DFT results

## oxygen-deficient, lanthanum-doped HfO$_2$ in the polar Pca21 structure (compensating vacancies on 1.56% of O sites, dopants on 6.25% of cation sites and filling adjacent cation layers one by one along the c axis), Hf$_{30}$La$_2$O$_{63}$ supercell, zero stress
r2SCAN+rVV10 results
average Born effective charge of La: 4.26 e
average Born effective charge of Hf: 5.19 e
average Born effective charge of O: -2.61 e

## La,V-codoped polar orthorhombic HfO$_2$ (Pca2₁) with 3.12% La and 3.12% V on the cation sites, cell and ions relaxed to zero stress, single Hf$_{30}$LaVO$_{64}$ SQS cell
r2SCAN+rVV10 results
average Born effective charge of La: 4.36 e
average Born effective charge of Hf: 5.23 e
average Born effective charge of V: 5.61 e
average Born effective charge of O: -2.61 e

## La-Mo co-doped m-HfO$_2$ (P21/c), 12.5 cat% La and 6.25 cat% Mo, cell and ions relaxed to zero stress, single Hf$_{26}$La$_4$Mo$_2$O$_{64}$ SQS cell
r2SCAN+rVV10 results
remark: the monoclinic phase is strongly distorted
average Born effective charge of La: 4.30 e
average Born effective charge of Hf: 5.24 e
average Born effective charge of Mo: 6.85 e
average Born effective charge of O: -2.61 e

## La,Cl-codoped monoclinic ZrO$_2$ (P21/c) with La on 6.25% of cation sites and Cl on 3.12% of anion sites, cell and ions relaxed to zero stress, single Zr$_{30}$La$_2$O$_{62}$Cl$_2$ SQS cell
r2SCAN+rVV10 results
average Born effective charge of La: 4.35 e
average Born effective charge of Zr: 5.29 e
average Born effective charge of O: -2.66 e
average Born effective charge of Cl: -1.24 e